First-principles data

Q: What does HSE06 on r²SCAN geometries give for a hydroxyl's O at interstitial H (charge +1) in a-InGaZnO (In:Ga:Zn = 1:3:6) (remark: such values missed their lab check; a learned potential made the glass; some sites aren't minima in HSE06; some sites include a lasting rearrangement of the glass)?
A: The size of the quadrupole coupling C_Q of ¹⁷O (mean over the 3 sites where it's bonded to 1 In and 1 Zn) is 7.30 MHz, the size of the quadrupole coupling C_Q of ¹⁷O (mean over the 6 sites where it's bonded to 1 In and 2 Zn) is 4.48 MHz and the size of the quadrupole coupling C_Q of ¹⁷O (mean over the 8 sites where it's bonded to 3 Zn) is 4.62 MHz.

Task: estimate the DFT (r2SCAN) result for a hydroxyl's O at interstitial H (charge +1) in a-InGaZnO (In:Ga:Zn = 4:2:3) (remark: such values missed their lab check; a learned potential made the glass; some sites aren't minima in HSE06; some sites include a lasting rearrangement of the glass).
Answer: size of the quadrupole coupling C_Q of ¹⁷O (mean over 24 sites) 5.23 MHz, size of the quadrupole coupling C_Q of ¹⁷O (lowest of 24 sites) 3.26 MHz, size of the quadrupole coupling C_Q of ¹⁷O (highest of 24 sites) 6.70 MHz, scatter (1σ) of the size of the quadrupole coupling C_Q of ¹⁷O (over 24 sites) 1.05 MHz and size of the quadrupole coupling C_Q of ¹⁷O (mean over the 4 sites where it's bonded to 3 In) 5.85 MHz

Q: What does DFT (r2SCAN) give for a hydroxyl's O at interstitial H (charge +1) in a-InGaZnO (In:Ga:Zn = 3:1:2) (remark: such values missed their lab check; a learned potential made the glass; some sites aren't minima in HSE06; some sites include a lasting rearrangement of the glass)?
A: The size of the quadrupole coupling C_Q of ¹⁷O (mean over the 6 sites where it's bonded to 3 In) is 5.37 MHz.